First-principles data

crystal  space group  theory  remark  result
Al₄Au₅PtCa₂  Cmmm  DFT-r2SCAN  doubtful  DOS within ~0.4 eV of EF 0.400 states/eV per atom
AlWO₄  Cmmm  vdW-DF3-opt2  doubtful  DOS within ~0.4 eV of EF 0.183 states/eV per atom
Rh₃V  R3̄m  vdW-DF-C09  -  DOS within ~0.4 eV of EF 0.761 states/eV per atom
FeMnCo₂Sc₂Ge₄  C222  DFT-HSE06  not the ground state  DOS within ~0.4 eV of EF 0.282 states/eV per atom; near-EF spin polarization -30.89 %; highest spin magnetic moment among all atomic sites 3.935 μ_B
AgPd₂SrBa  C2  vdW-DF-cx  -  DOS within ~0.4 eV of EF 0.403 states/eV per atom
Gd3PdRh5In3  Imm2  DFT-r2SCAN  -  DOS within ~0.4 eV of EF 0.527 states/eV per atom; near-EF spin polarization 3.96 %; maximum zone-centre phonon frequency ω_max of the modelled cell 169.7 cm⁻¹; highest spin magnetic moment among all atomic sites 7.090 μ_B
AgPdC₄N₄  Cmcm  DFT-PBEsol  -  DOS within ~0.4 eV of EF 0.287 states/eV per atom
SnInAu₈Pd₂  P1̄  DFT-HSE06  -  DOS within ~0.4 eV of EF 0.262 states/eV per atom
La2Sc3P4As  Imm2  DFT-PBEsol  -  DOS within ~0.4 eV of EF 0.188 states/eV per atom; Hill shear modulus 43.94 GPa; VRH Young's modulus 112.5 GPa; maximum zone-centre phonon frequency ω_max of the modelled cell 316.4 cm⁻¹; energy of mixing ΔE_mix (reference states: La₅P₄As and Sc₅P₄As, both in space group Immm) 123.0 meV per atom; Poisson's ratio (Voigt–Reuss–Hill average) 0.281
Cr₈Ta₃Zr  P4̄m2  DFT (LDA)  -  DOS within ~0.4 eV of EF 0.969 states/eV per atom
Co4Ir2Ni3  C2/m  DFT-r2SCAN  -  DOS within ~0.4 eV of EF 0.962 states/eV per atom; near-EF spin polarization -57.76 %; maximum zone-centre phonon frequency ω_max of the modelled cell 265.2 cm⁻¹; highest spin magnetic moment among all atomic sites 1.994 μ_B; energy of mixing ΔE_mix (reference states: Ir₂Ni and Co₂Ni, both in space group P3̄m1) 9.710 meV per atom
ordered CaAuAs₀.₇₅P₀.₂₅  Fmm2  AM05  -  DOS within ~0.4 eV of EF 0.259 states/eV per atom; energy of mixing ΔE_mix (reference states: CaAuAs and CaAuP, both in space group P6̄m2) -0.301 meV per atom